First-principles data

Task: estimate the r2SCAN result for tetragonal Sn6AgSr (space group #123).
Answer: atomic volume 29.8 Å^3/atom

Q: What does vdW-DF2 give for Cr2Pd3Pt5 (space group Pm) (remark: not the ground state; doubtful: it includes the strain energy of another functional's geometry)?
A: The formation energy per atom is -0.03 eV per atom.